Computed values

hybrid DFT (HSE06) predicts that the (11$\bar{2}$0) Ga$_{2}$In$_{2}$BAs$_{5}$ surface (space group R3m) (film thickness 6.0 Å) has a computed lowest direct bandgap of 0.692 eV. DFT (r2SCAN) gives the (100) ordered Sn$_{0.25}$Ge$_{0.75}$ surface (space group C2) (4.2 Å thick hydrogen-passivated film) an electron affinity of 3.09 eV. MEAM (force field) predicts that Cr3FeCo4 (space group Fmm2) has a volume per atom of 11.4 Å3/atom. DFT (LDA) predicts that Mg$_{2}$SeI$_{2}$ (space group P$\bar{3}$m1) has a computed lowest direct bandgap of 2.717 eV. DFT (r2SCAN) predicts that YbZnSn (space group P63mc) (remark: doubtful) has a heat of formation of -0.61 eV atom⁻¹. LDA (VWN) predicts that Nb (space group Im$\bar{3}$m) has a DOS near E$_{F}$ (about ±0.4 eV) of 1.463 states/eV per atom. DFT (r2SCAN) gives a lanthanum dopant on a barium site in BaH$_{2}$Sn$_{2}$O$_{4}$ (space group P2$_{1}$/m) (substituted fraction x = 1/4) a unit cell dimension a of 7.094 Å, a b-axis length of 5.704 Å, a cell length c of 7.524 Å, an average distance from the impurity site to the 5 nearest atoms of 2.487 Å and a ΔV$_{atom}$/V$_{atom}$ of -4.535 %. hybrid DFT (HSE06) gives Zr substituting for Ti (14-fold site) in Ti4GeN2 (space group Cmcm) (1 in 24) a DOS near E$_{F}$ (about ±0.4 eV) of 0.354 states/eV per atom. GW (G0W0 from r²SCAN) predicts that Sb$_{2}$Se$_{2}$Te (space group R$\bar{3}$m) has a computed max. energy gap near E$_{F}$ of 0.448 eV and a computed gap between the highest occupied and lowest unoccupied levels of 0.448 eV. r²SCAN+rVV10 gives a zirconium dopant on a titanium site in AlTiN (space group I$\bar{4}$m2) (substituted fraction x = 1/10) a DOS near E$_{F}$ (about ±0.4 eV) of 0.479 states/eV per atom. HISS gives ordered PtSe$_{1.5}$Te$_{0.5}$ (space group P2/m) a DOS near E$_{F}$ (about ±0.4 eV) of 0.158 states/eV per atom. PET-OMat-S (machine-learned potential) gives a neutral missing zirconium atom in ZrTl$_{2}$S$_{3}$ (space group P2$_{1}$/m) (24-atom supercell, referenced to the pure elements) (remark: doubtful: it includes the strain energy of another functional's geometry) an E$_{f}$ of 7.24 eV. hybrid DFT (HSE06) predicts that the (100) Al$_{3}$PAs$_{2}$ surface (space group C2) (film thickness 11.9 Å) has an ionization potential of 5.92 eV. HSEsol predicts that the (100) MgSO$_{4}$ surface (space group I$\bar{4}$) (film thickness 5.2 Å) has a computed lowest direct bandgap of 7.343 eV. DFT (r2SCAN) predicts that a manganese dopant on a chromium site in CrN (space group I4/mmm) (substituted fraction x = 1/16) has a unit cell dimension a of 2.942 Å, a cell length c of 4.125 Å, an average distance from the impurity site to the 6 nearest atoms of 2.064 Å and a ΔV$_{atom}$/V$_{atom}$ of 0.018 %. DFT (LDA) predicts that the (010) Y$_{2}$S$_{3}$ surface (space group Pnma) (film thickness 7.7 Å) has a computed lowest direct bandgap of 1.976 eV. When bulk Y2S3 (monoclinic, P21/m) is measured, the band gap is 2.58 eV.